DFT results

Formula; Symmetry; Method; Energy separation between the two highest valence bands [eV]
orthorhombic Sc2TeS2; Immm; r²SCAN+rVV10; 0.42
trigonal ordered W0.5Mo0.5Se2; P-3m1; r²SCAN+rVV10; 0.09